Computed values

Crystal & Symmetry & Theory & Ordinary-ray index of refraction at a wavelength of 589 nm & RI at 589 nm (along c) \\
\hline
KNpSnBr$_{6}$ & P-31c & r2SCAN+rVV10 shifted to the HSE06 gap & 1.89 & 1.86 \\